Formula, Space group, System, Theory, Remark, CBM depth below vacuum [eV]
Tl₂RuCl₂Br₄(001) surface, C2/m, 11.6 Å film, HSE06, doubtful: this k-mesh is coarse for a metal, 5.33
Ga₂Ti₂O₇(010) surface, P2₁/c, 14.7 Å film, WC, -, 4.08
GeSbTe, Pnna, "sheet, 2 layers", r²SCAN, -, 3.92
CuBiS₂(100) surface, Fdd2, 9.5 Å film, PBEsol, -, 3.75
KInTe2, I4/mcm, "(100) surface, 12.8 Å film", MGGAC, -, 3.76
hexagonal YH₃O₃(0001) surface, P6₃/m, 8.7 Å film, r²SCAN, -, 1.13
RbCaCl₃ (rubidium calcium chloride), P4/mbm, "(100) slab, 7.4 Å film", PBEsol, -, 1.87
Ba2SrS3, P-3m1, "(10-10) surface, 11.4 Å film", LDA, -, 2.71
RbTlI₂(101̄0) surface, R3̄m, 7.2 Å film, HLE16, -, 2.14
Pd₂GeO₆, C2/m, "sheet, 2 layers", rVV10, -, 6.74
AlGeTe3, P-31m, "sheet, 1 layer", HISS, -, 3.72
CaCuBi(101̄0) surface, P6₃mc, 4.0 Å film, PBEsol, -, 3.31
RuBiSb, P21/c, "(010) surface, 13.6 Å film", SCAN+rVV10, -, 4.63
SnGeSeTe, Cc, "(010) surface, 8.4 Å film", HSE06, -, 3.95
CdCN₂ (cadmium cyanamide), R3̄m, "(112̄0) slab, 12.3 Å film", HSE06, -, 2.24
GaAl₄N₅(110) surface, I4/m, 9.1 Å film, vdW-DF3-opt2, -, 3.06